Simulation summary

crystal & symmetry & system & functional & work function Φ [eV] \\
\hline
La₂NiY & P4mm & (110) slab, 9.8 Å film & r2SCAN+rVV10 & 2.89 \\
Ag₂AuPt & R3̄m & (112̄0) slab, 7.0 Å film & TM & 4.55 \\